Computed values

HfSiO4 (I41/amd), Sc on Hf's site, charge +1, spin 1, about C1 symmetry, nucleus: O with 1 Si at 1.67 Å, 1 Hf at 2.15 Å and 1 Sc at 2.77 Å, 2.87 Å from the atom with the most spin by HSE06 (remark: a lower, rearranged state exists) -> isotropic hyperfine parameter a for ¹⁷O -25.9 MHz, electron–nuclear dipolar coupling constant T for ¹⁷O (A∥ = A_iso + 2T) -50.8 MHz, ¹⁷O quadrupolar coupling constant C_Q -11.1 MHz, asymmetry of the EFG tensor 0.70, spin-up minus spin-down electron count in the atom's Voronoi cell 0.650 electrons, spin-up minus spin-down s occupation in the atom's PAW sphere 0.011 electrons